Calculated properties

| compound | system | theory | remark | solute binding energy relative to a substitutional site in bulk Ru, negative if bound [eV] |
|---|---|---|---|---|
| Ag-doped (11-21)[1-100] symmetric tilt GB in hcp Ru | substituting for Ru on the boundary plane, one solute atom per 0.84 nm² | DFT (r2SCAN) | this method missed its lab check | -0.43 |